{"formula": "Al0.25Ga0.75N/Si3N4 heterostructure formed on the polar surfaces of Al0.25Ga0.75N", "case": "N atom (bonded to 1 H at 1.02 Å and 2 Si at 1.75 to 1.81 Å; 2.7 Å from the defect's centre; 2.2 Å into the amorphous Si3N4 from the interface at the N face (000-1) of Al0.25Ga0.75N) at an N vacancy (charge 0; spin moment 1 μB; 3.7 Å into the amorphous Si3N4 from the interface at the N face (000-1) of Al0.25Ga0.75N) in a stack", "xc": "PBEsol ΔSCF on HSE06 geometries", "remark": "atoms' shifts narrowly missed their lab check; one small model of the interface; the carrier is trapped on other atoms nearby", "N 1s ΔBE, initial-state part (with defect minus without, same atom) [eV]": -0.05, "final-state (screening) contribution to the N 1s binding energy shift relative to the same atom in the defect-free structure [eV]": 0.02}